Computed values

SevenNet-l3i5 (machine-learned potential) predicts that orthorhombic Ag₇AuSn (Imm2) has a transverse speed of sound in a polycrystal of 1.149 km/s and an elastic Debye temperature of 146.3 K.
PET-OMAD-S (machine-learned potential) gives monoclinic Cu₄GeS₈SiZn₂ (C2) a transverse speed of sound in a polycrystal of 2.846 km/s and an elastic Debye temperature of 362.9 K.
PET-MAD-S 1.6 (machine-learned potential) predicts that Cs5KH4F2 (C2/m) has a transverse speed of sound in a polycrystal of 1.531 km/s and an elastic Debye temperature of 165.2 K.
MACE-MPA-0 (machine-learned potential) gives monoclinic Cu₂Ni₃Pt₂Rh (C2/m) a transverse speed of sound in a polycrystal of 2.529 km/s and an elastic Debye temperature of 359.6 K.
PBEsol predicts that trigonal Al₄AsP₂Sb (P3m1) has a transverse speed of sound in a polycrystal of 3.351 km/s and an elastic Debye temperature of 390.7 K.
PET-OMAD-S (machine-learned potential) gives tetragonal Cl₈KNaTl₂ (I4̄) a transverse speed of sound in a polycrystal of 1.016 km/s and an elastic Debye temperature of 112.2 K.
r2SCAN gives tetragonal AlCoHfIr (I4̄m2) a transverse speed of sound in a polycrystal of 2.679 km/s and an elastic Debye temperature of 362.7 K.
r2SCAN gives monoclinic Au₂HfHgLi₂ (Cm) a transverse speed of sound in a polycrystal of 1.344 km/s and an elastic Debye temperature of 171.9 K.
MACE-MPA-0 (machine-learned potential) predicts that trigonal Cd₂MgS₆Zn₃ (P31m) has a transverse speed of sound in a polycrystal of 2.412 km/s and an elastic Debye temperature of 284.7 K.
MEAM (force field) predicts that monoclinic Co₁₀FeMn₃ (Pm) has a transverse speed of sound in a polycrystal of 2.881 km/s and an elastic Debye temperature of 427.9 K.
PBEsol predicts that orthorhombic AgAuIn₄Yb₂ (Amm2) has a transverse speed of sound in a polycrystal of 1.814 km/s and an elastic Debye temperature of 212.6 K.
EAM (force field) predicts that TaW5Pt2 (P-4m2) has a transverse speed of sound in a polycrystal of 2.515 km/s and an elastic Debye temperature of 327.3 K.